Calculated properties

At the GGA-PBEsol level, a thin (100)-oriented layer of TaWGe2Si2 (around 8 Å in thickness, indices relative to the ordered structure's axes, outermost Ge exchanged for Sn) shows a WF of 4.6 eV.